crystal & space group & case & method & net magnetization [μ_B/atom] \\
\hline
Co₂MnSi & - & (110) film, about 8 Å thick & optB86b-vdW & 1.09 \\
MgCuFeMo(110) & P4mm & 5.6 Å film & PBEsol & 0.56 \\